formula  space group  theory  result
In<sub>2</sub>AlAs<sub>3</sub>  I-4m2  the study of doping limits (r2SCAN+rVV10, against HSE06's band edges)  E<sub>C</sub> − E<sub>F</sub> at the n-type doping limit -0.67 eV; E<sub>F</sub> − E<sub>V</sub> at the p-type doping limit -0.44 eV; larger of the doping-limit offsets E<sub>C</sub> − E<sub>lim</sub>(n) and E<sub>lim</sub>(p) − E<sub>V</sub> -0.44 eV
MgHg2Te3  Cc  the study of doping limits (r2SCAN+rVV10, against HSE06's band edges)  E<sub>C</sub> − E<sub>F</sub> at the n-type doping limit -0.09 eV; E<sub>F</sub> − E<sub>V</sub> at the p-type doping limit 0.02 eV
double perovskite La<sub>2</sub>MgGeO<sub>6</sub>  -  the study of doping limits (r2SCAN, against HSE06's band edges)  E<sub>C</sub> − E<sub>F</sub> at the n-type doping limit 2.07 eV; E<sub>F</sub> − E<sub>V</sub> at the p-type doping limit 1.25 eV
chalcopyrite BeSnAs2  I-42d  the study of doping limits (r2SCAN, against HSE06's band edges)  E<sub>C</sub> − E<sub>F</sub> at the n-type doping limit 0.08 eV; E<sub>F</sub> − E<sub>V</sub> at the p-type doping limit -0.36 eV
ZrTe<sub>4</sub>  I4<sub>1</sub>/a  the study of doping limits (r2SCAN, against HSE06's band edges)  E<sub>C</sub> − E<sub>F</sub> at the n-type doping limit 0.05 eV
CaBi<sub>2</sub>Ta<sub>2</sub>O<sub>9</sub>  Cmc2<sub>1</sub>  the study of doping limits (r2SCAN, against HSE06's band edges)  E<sub>C</sub> − E<sub>F</sub> at the n-type doping limit 1.09 eV; E<sub>F</sub> − E<sub>V</sub> at the p-type doping limit 1.38 eV
hexagonal GeSb4Te7  P-3m1  the study of doping limits (r2SCAN+rVV10, against HSE06's band edges)  E<sub>C</sub> − E<sub>F</sub> at the n-type doping limit 0.53 eV; E<sub>F</sub> − E<sub>V</sub> at the p-type doping limit -0.08 eV
Cu<sub>2</sub>Al<sub>2</sub>TeS<sub>3</sub>  C2  the study of doping limits (r2SCAN, against HSE06's band edges)  E<sub>C</sub> − E<sub>F</sub> at the n-type doping limit 1.03 eV; E<sub>F</sub> − E<sub>V</sub> at the p-type doping limit 0.19 eV